| Crystal | Theory | Remark | per-path rate constant for hopping in the lowest-barrier direction at 25 °C [s⁻¹] | per-path rate constant for hopping in the lowest-barrier direction at 100 °C [s⁻¹] | per-path rate constant for hopping in the lowest-barrier direction at 250 °C [s⁻¹] | per-path rate constant for hopping in the lowest-barrier direction at 400 °C [s⁻¹] |
|---|---|---|---|---|---|---|
| single Ni adatom on monolayer h-BN under 3% of biaxial tension | transition-state theory on PBEsol with r2SCAN+rVV10's prefactor | the same calculation in r2SCAN+rVV10 missed its lab check on barriers | 2.3e+07 | 2.4e+08 | 3.4e+09 | 1.5e+10 |
| S monomer on Cu(100) | transition-state theory on r2SCAN+rVV10 | this method missed its lab check on barriers | 0.00029 | 0.53 | 2800 | 320000 |